First-principles data

1. amorphous SiO2 with 4.1 OH groups/nm², F atom (in F5W; bonded to W; one of 5 alike) of reacted WF6 (split into F5W (on O) and F (on Si)), coverage 0.69 per nm²: r2SCAN on r2SCAN+rVV10 geometries (remark: one small patch, and a learned potential made the glass; the surface is metastable, as it has a lower form; other products may be lower) ground-state q_Bader(F) -0.58 e, range of initial-state F 1s core-level shifts among like atoms (max − min) 0.46 eV
2. CH3NHCCH2(a) → CH2CNHCH2(a) + H(a) on the Rh(111) facet: harmonic transition-state theory on RPBE//rev-vdW-DF2 log10(k_f/s⁻¹) at 200 °C 6.8, log10(k_f/s⁻¹) at 300 °C 8.0, log10(k_f/s⁻¹) at 400 °C 8.8, log10 of the reverse rate constant in s⁻¹ at 300 °C, per site at unit coverages 7.8
3. Zr(MeCp)2 adsorbed on Si-terminated ZrSi2(021) (axes c < a < b): rev-vdW-DF2 (remark: this method missed its lab check) reaction energy of formation from solid zirconium, gaseous CH4 and gaseous H2 8.86 eV
4. hydroxylated m-ZrO2(-111) surface (4.5 bridging OH/nm²), reaction O-[C4H12NSi]* + Ru(EtCp)2 → O-Ru(EtCp)* + [C4H12NSi]EtCp* (Ru(EtCp)2 = bis(ethylcyclopentadienyl)ruthenium) at a full inhibitor layer of bis(dimethylamino)dimethylsilane (bound by SiMe2(NMe2)2 + H* → SiC4H12N* + C2H7N; 2.3 per nm²), less one molecule per cell,, 1.33 nm² cell: rev-vdW-DF2//r2SCAN+rVV10 (remark: not checked against measurements; from a constrained structure, not a true saddle) energy of the transition state with respect to the separated reactants 5.66 eV, E_a from the adsorbed state 6.66 eV
5. monoclinic HfO2 (P21/c), Ni atom occupying a Hf lattice site (Ni_Hf), net spin 2 μB at charge 0 and 1 μB at charge -1: HSE06 (remark: the spin is unsure; the host also self-traps holes; from an extrapolated curve; such barriers missed their lab check, and real ones can be far lower) classical barrier for hole capture at charge state -1 (configuration-coordinate diagram) 0.01 eV, E_b (Marcus), hole capture, q = -1 0.01 eV
6. SiHF3 on Mo(110): detailed balance with unit sticking on optB88-vdW//rev-vdW-DF2 (remark: the same calculation in rev-vdW-DF2 missed its lab check on binding energies; some starts fell apart, so it may be short-lived) desorption rate constant at 200 °C, log10(k/s⁻¹) 12.5, desorption rate constant at 300 °C, log10(k/s⁻¹) 12.9, desorption rate constant at 400 °C, log10(k/s⁻¹) 13.1
7. tetragonal MoSi2 (I4/mmm), Ni hopping between interstitial positions: r²SCAN (remark: not checked against measurements) migration barrier within the (001) plane 3.72 eV, upper bound on the migration barrier for three-dimensional diffusion 4.03 eV
8. single Ru adatom on a pseudomorphic two-layer Ag film on Ru(0001): transition-state theory on r2SCAN+rVV10 (remark: not checked against measurements; the adatom is metastable, as it's lower once it enters or rearranges the surface; the added element's arrangement is assumed; the prefactor is assumed, and may be tenfold off) adatom-surface atom exchange rate per path at 25 °C 160 s⁻¹, adatom-surface atom exchange rate per path at 100 °C 27000 s⁻¹, adatom-surface atom exchange rate per path at 250 °C 1e+07 s⁻¹, adatom-surface atom exchange rate per path at 400 °C 2.9e+08 s⁻¹
9. [MoO2(OH)2(H2O)](aq) + C6H6O3(aq) = [MoO2(C6H5O3)(OH)(H2O)](aq) + H2O, ligand, in any protonation state: maltolate: PBE0-D3(BJ)/SMD//B3LYP-D4 with 12 explicit outer waters (remark: not checked against measurements, and ωB97M-V/SMD's mean absolute error on binding constants is 1.8 log units) log_10 K (25 °C) 6.9
10. P(ads) on RhAl(110), Al/Rh-terminated: rev-vdW-DF2 net Bader charge of the adsorbate -1.04 e, work function change upon adsorption at one adsorbate per 1.01 nm² 0.09 eV, highest harmonic wavenumber of the adsorbate 292 cm-1
11. Si(100)-2×1 with the dangling bond of every dimer atom saturated by one H, etch step (*Si)2(*SiH)SiF + HF(g) + H2O(g) → (*Si)2SiF2 + *SiH2 + H2O(g) (HF breaking the Si-Si dimer bond, with H2O as the proton's relay; doped with As; As in place of a subsurface Si, two bonds from the site), 1.18 nm² cell: rev-vdW-DF2//r2SCAN+rVV10 (remark: r2SCAN+rVV10 missed its lab check on barriers; a higher saddle may lie on the way; a state is metallic, and so sensitive to the k-mesh; for very heavy doping, and the dopant's effect is uncertain by about 0.1 eV; the saddle covers only part of the step) energy barrier from the adsorbed reactants to the transition state 1.07 eV, energy of the transition state with respect to the infinitely separated reactants 0.30 eV, reverse activation barrier with respect to the adsorbed final state 1.79 eV
12. Al site occupied by La in a stack of amorphous Al2O3 between two TiN(001) contacts with an extra 5.2 O per nm², 8.9 Å from the electrode's outer plane at interface 2, in the amorphous Al2O3, at a site bonded to 4 O, 8.6×10¹³ per cm²: LAK (remark: one site in one model; includes another atom's leaving its site) defect charge q for the Fermi level at that of the electrode 0.00 e, defect-to-electrode electron transfer (Bader charge analysis) 0.07, Bader partial charge of La 2.15 e